DFT results

| formula | space group | theory | result |
|---|---|---|---|
| RbMnICl2 | P21/m | HSE06 | largest absolute integrated magnetization in any Mn atomic sphere 4.33 Bohr magnetons |
| CaLaSn6 | P4/mmm, No. 123 | r2SCAN | worst-axis ρ_0λ 13.4 ×10⁻¹⁶ Ω m² |
| Sc6MgMn2 | Immm | r2SCAN | maximum sphere-projected spin moment 3.42 Bohr magnetons |
| Bi6UO12 | R-3, No. 148 | HSE06 | calculated minimum vertical gap between the valence and conduction bands 3.33 eV; calculated E_g (with SOC) 3.02 eV; calculated min. direct gap (incl. SOC) 3.07 eV |
| NaAg2PS4 | I-42m, No. 121 | r2SCAN shifted to the HSE06 gap | photon energy hν at the 1 per micron onset of direct absorption 3.27 eV; calculated blueshift of the absorption onset from the bandgap 0.54 eV; photon energy hν at the 10 per micron onset of direct absorption 3.75 eV; absorption coefficient at 589 nm from direct transitions 0.00 per μm; ideal solar cell efficiency η (thickness L = 0.5 μm, direct absorption) 2.0 % |
| Zr4FePt | I422, No. 97 | r2SCAN | magnetization 0.22 T; degree of spin polarisation at the Fermi energy -22 % |
| Mg5AuIn4 | P4/mmm, No. 123 | r2SCAN | closest Mg–Au contact distance 2.81 Å; closest Mg–In contact distance 3.15 Å |
| Cu3Mo2O9 | P-1 | r2SCAN shifted to the HSE06 gap | RI at 589 nm (vibration direction 4° from b) 2.06; refractive index at 589 nm for light polarized at 35° to a 2.19; n at 589 nm along the indicatrix axis 32° from the crystallographic c axis 2.23 |